Task: estimate the ensemble Monte Carlo (on r2SCAN's valleys corrected by HSE06) result for LuAuO<sub>2</sub> (R-3m) (bands: hse06, direction: slowest, kelvin: 300, field: 300, length: 50).
Answer: maximum electron drift velocity v<sub>d</sub>,max in the slowest transport direction 0.91 10⁷ cm/s, electric field at which the electron drift velocity reaches 90% of its peak, along the slowest direction 300 kV/cm, electron velocity drop (v<sub>peak</sub> − v<sub>d</sub>(2E_peak))/v<sub>peak</sub> along the slowest direction 12 %, electron drift velocity v<sub>d</sub> at an electric field of 300 kV/cm (slowest direction) 0.82 10⁷ cm/s, average electron energy at 300 kV/cm along the slowest direction 0.091 eV and average electron velocity over the first 50 nm at 300 kV/cm along the slowest direction 0.809 10⁷ cm/s

Task: estimate the r2SCAN, from the Fermi surface result for Cr<sub>5</sub>B<sub>2</sub>P (I4/mcm).
Answer: average plasma frequency ω<sub>p</sub> 2.81 eV

Q: What does r2SCAN give for Cd2InMo3Se8 (R-3m)?
A: The magnetization M is 0.00 μ_B/atom.

Q: What does r2SCAN give for La<sub>3</sub>Ni<sub>2</sub>Si<sub>3</sub> (Cmcm)?
A: The theoretical band-gap energy is 0.00 eV.

Q: What does r2SCAN give for TbGa (Cmcm)?
A: The formation energy is -0.76 eV/atom.

Task: estimate the HSE06 result for BaMg2UN4 (Fmm2).
Answer: theoretical band-gap energy 2.37 eV

Task: estimate the PBEsol result for the (11-20) surface of Zr2NiAl3 (R-3m) (no spin).
Answer: surface energy 2.03 J/m2

Task: estimate the r2SCAN result for LuNbN2 (Pnma).
Answer: average volume per atom 12.1 Å³/atom

Task: estimate the r2SCAN result for the (110) face of SrBiMn<sub>2</sub>O<sub>6</sub> (I4mm).
Answer: surface energy 1.03 J/m2

Q: What does r2SCAN give for Fe<sub>3</sub>Pt<sub>4</sub>Ag (P4/mmm)?
A: The magnetization M is 1.38 μ_B/atom.

Q: What does r2SCANh, of the electrons alone, at long wavelengths give for Mo<sub>2</sub>As<sub>2</sub>O<sub>9</sub> (Pbcn)?
A: The birefringence is 0.311 and the RI is 2.137.

Q: What does r2SCAN give for Zr<sub>2</sub>Al<sub>3</sub>C<sub>4</sub> (P6<sub>3</sub>/mmc)?
A: The modulus of rigidity is 163 GPa and the Young modulus is 384 GPa.
Measurements on Zr2Al3C4 (P63mc) find a shear modulus of 152 GPa (ceramic) and a Young's modulus of 362 GPa (ceramic).

Task: estimate the HSE06 result for ZrVO4 (P2/c).
Answer: κ-weighted median phonon MFP (HSE06, BTE, 300 K) 22.4 nm and fraction of the scattering of heat-carrying phonons arising from four-phonon (4ph) processes in an HSE06 Boltzmann transport calculation at room temperature 4.2 %

Q: What does r2SCAN give for the (11-26) face of SrLa<sub>2</sub>Ga<sub>6</sub> (P6/mmm)?
A: The workfunction is 3.52 eV.

Q: What does r2SCAN with the coupling to phonons give for Ni<sub>2</sub>PdSi<sub>4</sub> (R-3m)?
A: The γ (r2SCAN, with SOC correction if any) is 5.70 mJ/(mol K²).

Task: estimate the r2SCAN result for NaCl-type BaPo.
Answer: formation energy -1.89 eV/atom